Computed values

Crystal & Symmetry & System & Method & Remark & Result \\
\hline
Ti2Pd2Sn & R-3m & (10-11) surface, 11.1 Å film & HSE06 & - & vacuum work function 3.85 eV \\
Cu3Zn & C2/m & neutral Cu vacancy (site 3 of 3), 32-atom cell, Zn-rich & r2SCAN+D3(BJ)-ATM & - & defect formation energy 0.93 eV \\
YFe2Ge2 & I4/mmm & As substituting for Ge, 10% As & HSE06 & doubtful: the cells may be in different spin or electronic states, so their differences needn't come from the stated change & electronic density of states near the Fermi level (within about 0.4 eV) 0.315 states/eV per atom; spin polarization near the Fermi level -5.85 %; total magnetic moment per cell 14.58 μB; maximum site-projected spin moment 2.457 μB \\
IrCo$_5$Al$_2$ & Amm2 & - & PBEsol & - & electronic density of states near the Fermi level (within about 0.4 eV) 1.283 states/eV per atom; spin polarization near the Fermi level -59.20 %; maximum site-projected spin moment 1.420 μB \\
MgPt$_8$ & I4/mmm & (110) face, slab thickness = 17.6 Å & HSE06 & - & calculated E$_{gap}$ 0.00 eV \\
Ta$_3$IrRh$_2$ & P4/mmm & neutral Rh on the Ta site (next to 8 Rh and 4 Ta), 24-atom cell, μ$_i$ = μ$_i$(pure element) & PBEsol & - & defect formation energy -0.19 eV \\
hexagonal NbB$_2$ & - & - & HSE06 & - & electronic density of states near the Fermi level (within about 0.4 eV) 0.280 states/eV per atom \\
hcp Ni & P6$_3$/mmc & Ir on a lattice site, with 6.25% iridium & PBEsol & - & unit-cell parameter a 2.471 Å; c 4.044 Å; average distance from the impurity site to the 12 nearest atoms 2.494 Å; ΔV$_{atom}$/V$_{atom}$ 2.696 % \\
Y3Ni2CuAl3 & - & (10-10) film, about 12 Å thick (on the ordered crystal's own axes) & PBEsol+SOC & - & electronic density of states near the Fermi level (within about 0.2 eV) 0.801 states/eV per atom \\
Mo2SSeTe2 & C2/m & - & evGW0@r2SCAN & - & calculated E$_{gap}$ 0.76 eV \\
CaPtSi & P2$_1$3 & - & r2SCAN+SOC & - & electronic density of states near the Fermi level (within about 0.4 eV) 0.261 states/eV per atom \\
TiSbP$_3$ & Pm & - & PBEsol+DMFT & - & largest local d moment surviving at long times in the paramagnet 0.202 μB; largest instantaneous d-shell moment m$_{inst}$ 1.617 μB; mass enhancement factor 1.143 \\